Calculated properties

According to r2SCAN shifted to the HSE06 gap, Tl5SbO5 (Cmc21) has a refractive index at long wavelengths of 2.51, an electronic permittivity of 6.33, a refractive index at 589 nm of 2.80, a birefringence at long wavelengths of 0.043, a birefringence at 589 nm of 0.068 and an onset of direct absorption at 1 per μm of 2.47 eV.

At the r2SCAN+rVV10 shifted to the HSE06 gap level, Rb2AgPS4 (P-1) shows a refractive index at long wavelengths of 2.05, an electronic permittivity of 4.21, a refractive index at 589 nm of 2.13, a birefringence at long wavelengths of 0.075, a birefringence at 589 nm of 0.091 and a Abbe number of 19.

At the r2SCAN+rVV10 shifted to the HSE06 gap level, C7H6MnN4O2 (P2_1/c) shows a refractive index at long wavelengths of 1.92, an electronic permittivity of 3.70, a refractive index at 589 nm of 2.00, a birefringence at long wavelengths of 0.181, a birefringence at 589 nm of 0.218 and a Abbe number of 16.

At the r2SCAN shifted to the HSE06 gap level, Gd4O4(BO3)Cl (P21/c) shows a refractive index at long wavelengths of 1.89, an electronic permittivity of 3.56, a refractive index at 589 nm of 1.91, a birefringence at long wavelengths of 0.040, a birefringence at 589 nm of 0.042 and a Abbe number of 53.